Q: What does RPBE on rescaled r2SCAN geometries give for the B-C interstitial pair in Ru (elemental ruthenium) (P6_3/mmc) (96-site supercell, pair separation 3.51 Å, 1 common host neighbor, B coordinated by 6 Ru and C by 6 Ru) (remark: not checked against measurements; may not be converged with the cell's size)?
A: The binding energy (positive if they attract) is -0.051 eV.

Task: estimate the PBEsol on rescaled r2SCAN geometries result for the Ru_Al-H_i pair in Al (aluminium) (Fm-3m) (separated by 1.68 Å, 4 host atoms adjacent to both, 5 Al around H, 108-site supercell) (remark: not checked against measurements).
Answer: binding energy (positive if they attract) 0.019 eV